Br6CePu2 (No. 12) by r2SCAN+rVV10 -> theoretical band gap 0.00 eV
clinopyroxene zinc metasilicate (No. 15) by GW (G₀W₀@r2SCAN) -> theoretical band gap 6.63 eV
GdTe3 (Cmcm) by r2SCAN+rVV10 -> sizes of spin moments (with spin-orbit coupling, Gd) 7.04 μB
Ba2LaSe4Sr (No. 10) by r2SCAN+rVV10 -> colour CIELAB (L*) 38, colour CIELAB (a*) -2, colour CIELAB (b*) -13, colour CIELAB (C*) 13